Al5GaTe6 (Cm) by HSE06+D3(BJ) → heat of formation -0.39 eV per atom
V2Ru (P-3m1), (10-10) surface, 10.9 Å film by DFT (r2SCAN) → average nearest-neighbour interatomic distance 2.481 Å, distance between the top and bottom atomic planes of the slab 9.513 Å, shortest interatomic contact 2.365 Å
Br₂I₂In₂Sn (C2/m) by rMS-RPBEl → calculated VBM–CBM gap 1.65 eV
Cd2HgTe3, (100) film, about 14 Å thick ({11-20} on the underlying hexagonal axes), with Se for the outermost Te by HISS → calculated lowest direct bandgap 1.938 eV
Pd6Ge2As (P31m), Si substituting for Ge, 1 in 12 by DFT (PBEsol) → ΔE_sub -0.42 eV
cotunnite HfO₂, Cd_Hf, substituted fraction x = 1/8 by hybrid DFT (HSE06) (remark: doubtful: it includes the strain energy of another functional's geometry) → ΔE_sub 11.71 eV
BiPd₆Zn (P4/mmm), Mg_Bi, substituted fraction x = 1/4 by DFT (r2SCAN) → average DOS within approximately ±0.4 eV of the Fermi level 0.705 states/eV per atom
AgCa₅ (C2/m), (010) surface plane, 7.7 Å thin film by PET-MAD-S 1.6 (machine-learned potential) → surface energy γ 0.63 J m⁻²
Cs₂Se₄SrZn₂ (C2/m), (010) surface plane, 8.5 Å thin film by hybrid DFT (HSE06) → calculated lowest direct bandgap 2.224 eV
Al2GaP2As (Imm2), (010) surface, 7.8 Å film by rev-vdW-DF2 (remark: doubtful: it includes the strain energy of another functional's geometry) → surface energy γ 0.96 J m⁻²
YScPd2 (P4/mmm), (110) surface, 7.1 Å film by MS-PBEl → workfunction 3.26 eV
AgCu₂Ru (P3m1), (112̄0) surface plane, 5.3 Å thin film by hybrid DFT (HSE06) (remark: doubtful: it includes the strain energy of another functional's geometry) → surface energy γ 1.53 J m⁻²
AgAu₈In₂ (Immm), (001) surface plane, 5.9 Å thin film by WC (remark: doubtful: it includes the strain energy of another functional's geometry) → surface energy γ 1.25 J m⁻²
Sr2CaP2O8 (R-3m), Ge substituting for P, 1 in 8 by DD-RSH-CAM (remark: doubtful: the run may have ended in a false, metastable or unconverged electronic or spin state) → calculated largest energy gap near the Fermi level 7.911 eV, calculated gap between the highest occupied and lowest unoccupied levels 0.000 eV, maximum local spin moment 0.732 μB
BaMnF6 (R-3m) by hybrid DFT (HSE06) (remark: doubtful) → CBM effective mass 1.97 m_0
S₆SnTaTi (Cm), neutral Snᵢ, 27-atom cell, μi = μi(pure element) by r²SCAN+D3(BJ) → energy of formation 1.01 eV